Simulation summary

orthorhombic silicon monophosphide, scheme: MBD, parts: layers | HSE06+MBD (on r2SCAN+rVV10's structures) | MBD-corrected HSE06 exfoliation energy E_exf: 13.6 meV Å⁻²